Computed values

Within HSE06, the point defect Y_{Sr} in rock-salt strontium monoxide is found to have a donor level (0/+1) above Ev of 4.77 eV and a donor level (0/+1) below Ec of 0.02 eV.